Simulation summary

[r2SCAN+U and HSE06] LiCrP2O7 in P21: high-frequency dielectric constant ε_∞ = 2.82, ionic dielectric constant = 3.37, RI = 1.68, linear birefringence = 0.050, optical reflectivity at photon energies below E_g = 0.064, electronic contribution to the polarizability = 11.3 Å³ per formula unit
[HSE06] tetragonal V2MgO4 in I4_1/a, #88: high-frequency dielectric constant ε_∞ = 4.16, RI = 2.04, linear birefringence = 0.059, optical reflectivity at photon energies below E_g = 0.117, electronic contribution to the polarizability = 9.16 Å³ per formula unit
[r2SCAN and r2SCAN+rVV10] tetragonal Ag2BaS2 in I4_1/amd, #141: high-frequency dielectric constant ε_∞ = 5.51, ionic dielectric constant = 6.70, RI = 2.35, linear birefringence = 0.031, optical reflectivity at photon energies below E_g = 0.162, electronic contribution to the polarizability = 18.7 Å³ per formula unit
[HSE06] monoclinic Cd2Si2AsP3 in C2, #5: high-frequency dielectric constant ε_∞ = 9.38, RI = 3.06, linear birefringence = 0.049, optical reflectivity at photon energies below E_g = 0.258, electronic contribution to the polarizability = 30.8 Å³ per formula unit
[r2SCAN+U and HSE06] CaCr2(PO4)2 in P-1: high-frequency dielectric constant ε_∞ = 2.94, ionic dielectric constant = 6.01, RI = 1.71, linear birefringence = 0.026, optical reflectivity at photon energies below E_g = 0.069, electronic contribution to the polarizability = 15.0 Å³ per formula unit
[r2SCAN and r2SCAN+rVV10] monoclinic AuS in C2/m, #12: high-frequency dielectric constant ε_∞ = 11.0, ionic dielectric constant = 0.64, RI = 3.32, linear birefringence = 1.240, optical reflectivity at photon energies below E_g = 0.289, electronic contribution to the polarizability = 7.92 Å³ per formula unit
[HSE06] monoclinic AgB4O6F in C2, #5: high-frequency dielectric constant ε_∞ = 2.43, RI = 1.56, linear birefringence = 0.159, optical reflectivity at photon energies below E_g = 0.048, electronic contribution to the polarizability = 10.7 Å³ per formula unit
[HSE06] monoclinic ScBi3O6 in P2_1/c, #14: high-frequency dielectric constant ε_∞ = 5.84, RI = 2.42, linear birefringence = 0.039, optical reflectivity at photon energies below E_g = 0.172, electronic contribution to the polarizability = 21.6 Å³ per formula unit
[r2SCAN and r2SCAN+rVV10] GeSeS in P21/c: high-frequency dielectric constant ε_∞ = 5.71, ionic dielectric constant = 1.65, RI = 2.39, linear birefringence = 0.202, optical reflectivity at photon energies below E_g = 0.168, electronic contribution to the polarizability = 11.3 Å³ per formula unit
[HSE06] rhombohedral NiBa2TeO6 in R-3m, #166: high-frequency dielectric constant ε_∞ = 3.84, RI = 1.96, linear birefringence = 0.047, optical reflectivity at photon energies below E_g = 0.105, electronic contribution to the polarizability = 16.2 Å³ per formula unit
[r2SCAN+U and HSE06] monoclinic VNaH3BP2O10 in C2/c, #15 (remark: has imaginary modes): high-frequency dielectric constant ε_∞ = 2.71, RI = 1.65, linear birefringence = 0.066, optical reflectivity at photon energies below E_g = 0.059, electronic contribution to the polarizability = 15.2 Å³ per formula unit, highest polar longitudinal optical phonon frequency = 3589 cm⁻¹
[r2SCAN] triclinic AlAgSi3O8 in P-1, #2: high-frequency dielectric constant ε_∞ = 2.61, ionic dielectric constant = 3.56, RI = 1.62, linear birefringence = 0.024, optical reflectivity at photon energies below E_g = 0.055, electronic contribution to the polarizability = 14.2 Å³ per formula unit
[HSE06] Na4Ga3Ge3O12Cl in P-43n: high-frequency dielectric constant ε_∞ = 2.41, RI = 1.55, linear birefringence = 0.000, optical reflectivity at photon energies below E_g = 0.047, electronic contribution to the polarizability = 28.9 Å³ per formula unit
[HSE06] orthorhombic La4As2O3S6 in Iba2, #45: high-frequency dielectric constant ε_∞ = 5.05, RI = 2.25, linear birefringence = 0.100, optical reflectivity at photon energies below E_g = 0.147, electronic contribution to the polarizability = 47.0 Å³ per formula unit
[HSE06] ZnSe: high-frequency dielectric constant ε_∞ = 6.03, RI = 2.46, linear birefringence = 0.000, optical reflectivity at photon energies below E_g = 0.177, electronic contribution to the polarizability = 6.80 Å³ per formula unit; vs experiment: electronic permittivity = 6.2 (zincblende, 300 K), refractive index = 2.61 (at 600 nm)
[r2SCAN] K4SnSb2F14 in P-1: high-frequency dielectric constant ε_∞ = 2.24, ionic dielectric constant = 5.25, RI = 1.50, linear birefringence = 0.049, optical reflectivity at photon energies below E_g = 0.040, electronic contribution to the polarizability = 23.8 Å³ per formula unit
[HSE06] rhombohedral LaNaSe2 in R-3m, #166: high-frequency dielectric constant ε_∞ = 5.27, RI = 2.30, linear birefringence = 0.242, optical reflectivity at photon energies below E_g = 0.155, electronic contribution to the polarizability = 15.7 Å³ per formula unit
[HSE06] orthorhombic MnCoO4 in Pmc2_1, #26: high-frequency dielectric constant ε_∞ = 7.40, RI = 2.72, linear birefringence = 1.315, optical reflectivity at photon energies below E_g = 0.214, electronic contribution to the polarizability = 9.92 Å³ per formula unit
[HSE06] monoclinic Ti2CuO5 in C2/c, #15: high-frequency dielectric constant ε_∞ = 5.34, RI = 2.31, linear birefringence = 0.093, optical reflectivity at photon energies below E_g = 0.157, electronic contribution to the polarizability = 11.9 Å³ per formula unit
[HSE06] Cu3POSe3 in Cm: high-frequency dielectric constant ε_∞ = 7.18, RI = 2.68, linear birefringence = 0.336, optical reflectivity at photon energies below E_g = 0.208, electronic contribution to the polarizability = 24.3 Å³ per formula unit
[HSE06] orthorhombic RbGeB3O7 in Pna2_1, #33: high-frequency dielectric constant ε_∞ = 2.41, RI = 1.55, linear birefringence = 0.037, optical reflectivity at photon energies below E_g = 0.047, electronic contribution to the polarizability = 11.9 Å³ per formula unit
[r2SCAN] triclinic Au2CuPS4 in P1, #1: high-frequency dielectric constant ε_∞ = 8.22, ionic dielectric constant = 1.84, RI = 2.87, linear birefringence = 0.241, optical reflectivity at photon energies below E_g = 0.233, electronic contribution to the polarizability = 27.6 Å³ per formula unit
[r2SCAN] rhombohedral IrNb3P6O24 in R3, #146: high-frequency dielectric constant ε_∞ = 3.86, ionic dielectric constant = 7.13, RI = 1.97, linear birefringence = 0.033, optical reflectivity at photon energies below E_g = 0.106, electronic contribution to the polarizability = 55.4 Å³ per formula unit
[HSE06] orthorhombic Al2Ba3As4 in Pnma, #62: high-frequency dielectric constant ε_∞ = 8.30, RI = 2.88, linear birefringence = 0.103, optical reflectivity at photon energies below E_g = 0.235, electronic contribution to the polarizability = 44.1 Å³ per formula unit